[r²SCAN] NbWPt2 [Pmmm, No. 47]: resistivity at 300 K = 21.7 μΩ cm
[PET-OMat-S (machine-learned potential)] CaMg [Pm-3m], on the lattice of CaZn (remark: without LO-TO splitting): highest zone-center phonon = 266 cm-1
[GGA-PBEsol] Rh3Al [Pm-3m, No. 221]: density of states within about 0.2 eV of the Fermi level = 0.957 states/eV per atom, mean Fermi velocity = 3.269 10⁵ m/s, Drude plasma energy (mean over directions) = 5.326 eV, resistivity times mean free path, ρλ (mean over directions) = 7.221 10⁻¹⁶ Ω m²
[GGA-PBEsol] KLiCdO2 [P3m1, No. 156] (remark: doubtful): static dielectric constant = 10.4
[RPA@PBEsol] CoFeB2 [Amm2] (remark: doubtful: it includes the strain energy of another functional's geometry): formation energy = -0.25 eV/atom
[r²SCAN] Ge2Sn5C [Pmm2, No. 25]: volume = 26.7 Å³/atom
[WC] Hf3CO2 [I4/mmm, No. 139]: density of states within about 0.2 eV of the Fermi level = 0.364 states/eV per atom
[GGA-PBEsol] Ir6Cu3Mg2Zn [Cmm2] (remark: doubtful: it relaxed to a cell whose proportions differ from the given one's by over 8%): density of states within about 0.4 eV of the Fermi level = 0.722 states/eV per atom, shear modulus (Hill average) = 96.46 GPa, Young's modulus (Hill average) = 246.0 GPa, highest zone-centre vibration of the computed cell = 333.7 cm⁻¹, energy of mixing from Ir2CuZn and Ir2CuMg in the P4mm structure = -8.688 meV/atom, Poisson's ratio (Hill average) = 0.275
[GGA-PBEsol] Sn2Si2CGe3 [Amm2, No. 38], uniaxially strained by -4.5% along [001], zero transverse strain: lowest optical phonon at the zone centre (negative if imaginary) = 37.50 cm⁻¹
[GGA-PBEsol] MgPb2SnS4 [C2/m, No. 12], at 3 GPa: volume = 22.2 Å³/atom
[HSE] Sn2CGe [Fmm2, No. 42] (remark: doubtful: it includes the strain energy of another functional's geometry): formation energy = 0.61 eV/atom
[LDA] ordered PbS0.25Se0.5Te0.25 [R3m, No. 160]: volume = 28.1 Å³/atom
[r²SCAN] CoNiAgIr [Pmm2, No. 25] (remark: doubtful): lowest optical phonon at the zone centre (negative if imaginary) = 81.84 cm⁻¹
[LDA] AgHg2InS4 [I-42m, No. 121], under uniaxial strain of +3% in the [001] direction: energy relative to the unstrained cell = 1.751 meV/atom, uniaxial stress, positive in tension = 0.834 GPa
[r2SCAN+D3(BJ)] fcc Ir [Fm-3m, No. 225], under uniaxial strain of -1.5% in the [111] direction: resistivity times mean free path, ρλ (in the basal plane) = 3.654 10⁻¹⁶ Ω m², resistivity times mean free path, ρλ (along c) = 3.794 10⁻¹⁶ Ω m², energy relative to the unstrained cell = 6.740 meV/atom, uniaxial stress, positive in tension = -10.45 GPa
[GGA-PBEsol] V3W5 [Im-3m], on the lattice of Ta3W5: density of states within about 0.2 eV of the Fermi level = 0.677 states/eV per atom